Computed values

## InAsSb (Sb content 12.5%)/InAsSb (Sb content 50%) interface (substrate: InAs(110))
HSE06 + SOC results
conduction band step from InAs0.875Sb0.125 to InAs0.5Sb0.5: 0.342 eV
calculated bandgap of InAs0.875Sb0.125: 0.151 eV

## calcium hydroxide (0001)/palladium(111) interface
r²SCAN+rVV10 results
remark: an idealized interface; this method failed its lab check
reciprocal of the frozen-ion interface capacitance per unit area: -0.4 m²/F
interface contribution to EOT (frozen ions): -0.2 angstrom

## Zr0.9Si0.1O2/1L-MoS2 gate stack
dielectric-dependent PBE0 results
remark: a learned potential made the glass; this method failed its lab check
calculated insulator bandgap Eg: 5.699 eV

## I-42d AgAlS2(110) on I-42d ZnGeP2(110), fit 2
r²SCAN+rVV10 results
interfacial work of separation: 0.90 J/m2
minimum film–substrate interatomic distance: 2.11 angstrom
interface dipole: 0.05 eV